DFT results

Task: estimate the r2SCAN meta-GGA result for the (101) facet of α-KHF2 (outermost layer a half layer of K, subsurface F).
Answer: mean in-plane tensile surface stress 0.1 N/m

Q: What does HSE06 hybrid DFT give for the vacancy–magnesium complex (V_{O}–Mg_{Ti}) in anatase TiO2?
A: The E_bind (Fermi energy at mid-gap, isolated defects minus complex) is 0.35 eV, the E_bind (Fermi energy at the conduction band edge, isolated defects minus complex) is 0.35 eV and the E_bind (neutral defects, isolated defects minus complex) is 5.42 eV.

Task: estimate the r2SCAN with HSE06 band edges result for Si on Al's site in GaAlN2 in Pmc21 (in the growth that favours it most).
Answer: E_form at the VBM (q = +1) -2.56 eV and E_form at the VBM (q = 0) 1.77 eV

Q: What does r2SCAN with HSE06 band edges give for yttrium-site magnesium in lanthanum yttrium oxide La3YO6 in Ia-3 (remark: further charges may be stable)?
A: The (0/1-) CTL above the VBM is 1.05 eV and the (0/1-) CTL below the CBM is 3.47 eV.

Task: estimate the r2SCAN with HSE06 band edges result for nitrogen-site carbon in Zn2GeSiN4 in I-4.
Answer: emission FWHM at 300 K for electron capture in charge state 0 0.49 eV

Task: estimate the r2SCAN meta-GGA result for the (0001) facet of LaIr3 intermetallic in R-3m (outermost layer Ir, subsurface La).
Answer: WF 3.17 eV

Q: What does r2SCAN meta-GGA give for the (110) facet of full-Heusler Co2MnAl (outermost layer Co2MnAl, subsurface Co2MnAl)?
A: The sphere-integrated magnetisation of the outermost cobalt atoms is 1.52 μ_B and the sphere-integrated magnetisation of the outermost manganese atoms is 3.41 μ_B.

Q: What does r2SCAN with HSE06 band edges give for Mg on Ga's site in monoclinic Ga2S3 in Cc (site 4a at 0 0.07 0) (remark: further charges may be stable)?
A: The emission FWHM at 300 K for electron capture in charge state 0 is 0.38 eV.